Simulation summary

Compound; System; Theory; Remark; Indium-115 quadrupolar coupling C_Q [MHz]
amorphous InGaZnO4 (cooled at 270 K/ps); "In atom (bonded to 5 O; to 6 O without the defect; 2.26 Å from the defect) at an O vacancy (charge 0; the missing O was bonded to 2 In, 1 Ga and 1 Zn; nearest metals Ga at 1.6 Å, In at 1.9 Å, Zn at 2.0 Å, In at 2.3 Å and In at 3.6 Å)"; HSE06 on r²SCAN geometries; "such values missed their lab check, which had only other elements; a learned potential made the glass"; 234